Simulation summary

At the PBEsol on HSE06 geometries level, the La_Hf-Ta_Hf complex in ordered Hf₀.₅Zr₀.₅O₂ (space group Pc) (polar orthorhombic phase, Hf and Zr in alternate (001) planes, charge +1, spin 1/2, about C1 symmetry, nucleus: Ta with 7 O at 1.87 to 2.27 Å, part of the defect, 3.75 Å from the atom with the most spin) (remark: transition-metal guests' couplings missed their lab check; a lower, rearranged state exists; the PAW potential made test molecules' isotropic parts too large; the isotropic part lacks core polarization) shows an A_iso(¹⁸¹Ta) of -0.50 MHz.